With HSE06+D3(BJ), we obtain for an extra oxygen atom in an interstitial position near the boundary between HfO2 (amorphous) and WSe2 (monolayer) (0.2 Å into the monolayer WSe2 from interface 1, bonded to 1 Hf + 1 Se at charge 0, bonded to 3 Hf at charge -2) (remark: one site in one model; one charge is only metastable; the defect moves or rebonds away from this site; not converged with the cell's size; its depth differs with its charge; this method missed its lab check) a transition level above valence band of monolayer WSe2 (0/-2) of -0.07 eV, a transition level below conduction band of monolayer WSe2 (0/-2) of 1.82 eV, a transition level above valence band of amorphous HfO2 (0/-2) of 2.30 eV, a transition level below conduction band of amorphous HfO2 (0/-2) of 3.26 eV, a transition level above valence band of monolayer WSe2 (-1/-2) of -1.29 eV and a transition level below conduction band of monolayer WSe2 (-1/-2) of 3.03 eV.

With HSE06+D3(BJ), we obtain for a near-interface V_O–H defect in an a-Al2O3/ML WSe2 stack (depth in a-Al2O3 = 1.7 Å, relative to interface 1) (remark: one site in one model; one charge is only metastable; the passivant doesn't stay bonded at the defect; a nearby site is lower; a lower state of another sort isn't counted; includes a wider rearrangement of the stack; an unsure charge correction; its depth differs with its charge; this method missed its lab check) a transition level above valence band of monolayer WSe2 (+3/+1) of -0.67 eV.